At the DD-r2SCAN level, In on Si's site next to Se on Si's site in diamond cubic Si (Fd-3m) (net spin 0 μB at charge +1 and 1 μB at charge 0) (remark: such barriers missed their lab check, and real ones can be far lower) shows a Marcus barrier for electron capture in charge state +1 of 0.22 eV. According to DD-PBE0 on HSE06 geometries, Ti on Si's site next to interstitial F in 4H-SiC (P63mc) (4H polytype, charge 0, spin 1/2, on the quasi-cubic site of Si, about Cs symmetry, nucleus: F with 1 C at 1.43 Å and 1 Ti at 1.87 Å, part of the defect, 1.87 Å from the atom with the most spin) (remark: this charge is never the stable one) has a Voronoi spin population of the atom of 0.016 electrons. At the optB88-vdW on rev-vdW-DF2 geometries level, an ordered monolayer of the carboxylic acid C7H6O2 (R-COOH → RCOO* + ½ H2, R = phenyl) on clean Ir(111) (remark: not checked against measurements; a thicker slab probably binds a little more strongly; a small difference, which magnifies errors) shows an energy change per molecule added on taking the packing density from 3.93 to 4.49 per nm² (negative if energy is released) of -1.0 eV and an energy change per molecule added on taking the packing density from 4.49 to 5.24 per nm² (negative if energy is released) of -1.2 eV. At the r²SCAN level, antipolar orthorhombic (Pbca) HfO2 co-doped with 9.38 cat.% Sc and 9.38 cat.% V (no applied stress, one SQS realization with cell contents Hf26Sc3V3O64) (remark: not checked against measurements) shows a relative energy with respect to the ferroelectric Pca2_1 phase of 17.1 meV per formula unit. At the RPBE level, CdSe (P6_3mc, #186) (wurtzite-type, stretched along [10-10] with transverse and shear stresses relaxed to zero) shows a true tensile stress σ at ε = 13.8% of 4.75 GPa, a true tensile stress σ at ε = 14.4% of 4.78 GPa, a true tensile stress σ at ε = 15% of 4.75 GPa, a true tensile stress σ at ε = 15.6% of 4.62 GPa, a true tensile stress σ at ε = 16.2% of 4.19 GPa and a true tensile stress σ at ε = 17.5% of 2.01 GPa. According to GGA-PBEsol, the band of the Si-N stretch of NH2 bonded to Si (mixed with the motion of the slab's own bonds; 4 modes per cell) at the reacting site before the step N-H* + Hf(MeCp)2Me(OMe) → N-Hf(MeCp)2(OMe)* + CH4 on β-Si3N4(0001) surface terminated with 6.0 NH2 and 6.0 NH per nm² (slab model with a cell area of 1.5 nm²) (remark: such values missed their lab check in r2SCAN+rVV10) has an intensity-weighted centroid of the harmonic frequencies of 827 cm⁻¹. According to BEEF-vdW on rev-vdW-DF2 geometries, an ordered monolayer of the alkyne C12H5F17 (R-C≡CH → RCC* + ½ H2, R = 1H,1H,2H,2H-perfluorodecyl) on clean Co(0001) (3.17 molecules/nm², 1 per cell) (remark: this kind of calculation missed its lab check; such changes were mostly too negative) has a work function change upon coating of 0.25 eV. At the r²SCAN level, an O atom (bonded to 3 In and 1 Zn; 3.85 Å from the defect) at an O vacancy holding one H (charge +1; as H on metal; the missing O was bonded to 2 Ga and 1 Zn; nearest metals Ga at 1.8 Å, Zn at 1.9 Å, Ga at 2.8 Å, Ga at 3.2 Å and In at 3.5 Å) in amorphous oxide with a metal composition of In:Ga:Zn = 10:1:1 (remark: not checked against measurements; a learned potential made the glass; without the cell's charged background, about 0.2 eV higher per unit of positive charge; with the core hole its sign may differ) shows a ΔE_B(O 1s, initial state) with respect to the pristine-film O average of -0.03 eV and a defect-induced initial-state shift in the O 1s binding energy of the same atom of -0.13 eV. At the G0W0@ωB97X-D3(BJ)//ωB97X-D3(BJ) level, gaseous AlMe(SiMe3) (name: methyl(trimethylsilyl)aluminium) (remark: not checked against measurements) shows a negative of the energy of occupied level 1 relative to vacuum, counted from the highest, degenerate levels grouped of 6.8 eV, a negative of the energy of occupied level 2 relative to vacuum, counted from the highest, degenerate levels grouped of 8.7 eV, a negative of the energy of occupied level 3 relative to vacuum, counted from the highest, degenerate levels grouped of 9.2 eV, a negative of the energy of occupied level 4 relative to vacuum, counted from the highest, degenerate levels grouped of 10.8 eV, a negative of the energy of occupied level 5 relative to vacuum, counted from the highest, degenerate levels grouped of 11.8 eV and a negative of the energy of occupied level 6 relative to vacuum, counted from the highest, degenerate levels grouped of 12.4 eV. At the rev-vdW-DF2 level, the band of the O-H stretch of weakly hydrogen-bonded OH bonded to Si (the higher in wavenumber of 2 such; 2 modes per cell) at the reacting site before the step O-H* + Ir(EtCp)(cod) → O-Ir(cod)* + EtCpH (cod = 1,5-cyclooctadiene) on α-cristobalite SiO2(101) with a single-silanol density of 4.9 nm⁻² (slab model with a cell area of 1.6 nm²) (remark: such values missed their lab check in r2SCAN+rVV10) shows an intensity-weighted centroid of the harmonic frequencies of 3622 cm⁻¹. At the r²SCAN level, a Ga atom (bonded to 4 O; 3.84 Å from the defect) at an O vacancy (charge +2; the missing O was bonded to 3 Ga; nearest metals Ga at 1.8 Å, Ga at 2.3 Å, Ga at 2.4 Å, Ga at 2.5 Å and In at 3.5 Å) in amorphous ternary oxide containing indium and gallium in a mole ratio of 1 to 5 (remark: not checked against measurements; a learned potential made the glass; without the cell's charged background, about 0.2 eV higher per unit of positive charge; with the core hole its sign may differ) shows a ΔE_B(Ga 1s, initial state) with respect to the pristine-film Ga average of 0.30 eV and a defect-induced initial-state shift in the Ga 1s binding energy of the same atom of 0.08 eV. According to HSE06 ΔSCF on r2SCAN+rVV10 geometries, a C atom (bonded to H, C and N; 2.9 Å above the adsorbate-free surface's top heavy atom) of intact adsorbed imidazole on hydroxylated monoclinic ZrO2 (-111) facet with 4.5 μ-OH groups per nm² (adsorption density 0.75 nm⁻²) (remark: not checked against measurements) has a core-level C 1s binding-energy shift (relative to C bonded to H, C and N in gaseous imidazole, 1.37 and 1.37 Å from its heavy neighbours) of -0.19 eV. At the r2SCAN+rVV10 level, a Cl atom (bonded to Hf of the surface; accepting an H bond from O; Cl-surface Hf 2.60 Å) of reacted Si2Cl6 (split into Cl4Si2 (on O) and 2 × Cl (on Hf)) on hydroxylated (-111) surface of monoclinic HfO2 (2.3 terminal OH/nm², 2.3 bridging OH/nm², 2.3 H2O/nm²) (adsorption density 0.76 nm⁻²) (remark: other products may be lower) shows a r(H···A) as hydrogen-bond acceptor from O–H of 2.18 Å and a vertical offset Δz from the highest non-H atom of the pre-adsorption surface of 0.7 Å. At the ωB97M-V on a saddle from the learned potential OrbMol-v2 level, the insertion reaction SnCl4 + SiHCl → Sn(SiHCl2)Cl3 in the gas phase (remark: not checked against measurements; DFT didn't confirm this saddle) shows an electronic energy change from the separated reactants to the transition structure on the singlet potential energy surface of -24.3 kJ mol⁻¹. According to ωB97X-D3(BJ), the transition state of the gas-phase ligand exchange Cu(hfac)(cod) + BH3 → CuH(cod) + BH2OC(CF3)(CHC(CF3)(O)) (singlet path, step 2 of 2; cod: 1,5-cyclooctadiene, hfac: hexafluoroacetylacetonate) has a distance between the B and O atoms that become bonded in the reaction of 1.38 Å and a MBO(B–O) for the bond formed during the reaction of 1.16. According to B3LYP-D4/C-PCM, the first transition state in the aqueous cleavage of the Si-Si bond of SiF3-SiF3 (a cluster model of silicon) by HF (3 further explicit waters, etchant at 1 mol/L, associative path; at this point: Si-F forms and H transfer) has a Si-Si bond distance (bond to the leaving group) of 2.293 Å, an abs(ν_imag) of 170 cm⁻¹, a bond-forming Si–F distance of 2.333 Å and an attack angle relative to the bond to the leaving group of 70 degrees.